First-principles data

Crystal, System, Functional, Remark, Thermochemical threshold energy at 0 K [eV]
the gas-phase dissociative ionization e⁻ + MoO2(NH2)(iPr-amd) → MoO2(NH2) + iPr-amd⁺ (rearranged) + 2 e⁻, "iPr-amd: N,N'-diisopropylacetamidinato", ωB97M-V//ωB97X-D3(BJ), not checked against measurements, 9.24